Within HSE06, the (11-20) surface of MgCdSSe in P3m1, #156 (10.4 Å film) is found to have a surface energy γ of 0.41 J/m^2. Within LDA, the (110) surface of Sc5NiAg4 in P4/mmm, #123 (4.6 Å film) (remark: doubtful: it includes the strain energy of another functional's geometry) is found to have a surface energy γ of 1.44 J/m^2. Within PBEsol, the (110) surface of Ta2VFe in Fm-3m, #225 (10.8 Å film) is found to have a surface energy γ of 2.90 J/m^2. Within HSE06, the (100) surface of Pd4Au3Al in I4/mmm, #139 (10.2 Å film) (remark: doubtful: it includes the strain energy of another functional's geometry) is found to have a surface energy γ of 1.25 J/m^2. The (010) surface of TiCu2 in Cmcm, #63 (9.0 Å film) was studied in LDA (remark: doubtful: it includes the strain energy of another functional's geometry), where its surface energy γ equals 1.98 J/m^2. Within rev-vdW-DF2, the (010) surface of Nb5GaSn2 in C2/c, #15 (10.6 Å film) (remark: doubtful: it includes the strain energy of another functional's geometry) is found to have a surface energy γ of 1.98 J/m^2. Within r²SCAN+SOC, the (110) surface of TiTaMoAl in P4mm, #99 (6.9 Å film) (remark: doubtful: it includes the strain energy of another functional's geometry) is found to have a surface energy γ of 2.39 J/m^2. The (010) surface of Ca2VO4 in Pbam, #55 (13.7 Å film) was studied in LDA+U (remark: doubtful: it includes the strain energy of another functional's geometry), where its surface energy γ equals 1.61 J/m^2.